Simulation summary

According to BEEF-vdW, intermetallic Ti2MnIn (Cmmm, orthorhombic) has a mean density of states in a window of roughly ±0.4 eV centred on E_F of 0.651 states/eV per atom.
According to r2SCAN meta-GGA, intermetallic Hf2ZrGa3Al6 (Fmmm, orthorhombic) (under 6 GPa pressure) has a mean density of states in a window of roughly ±0.4 eV centred on E_F of 0.280 states/eV per atom.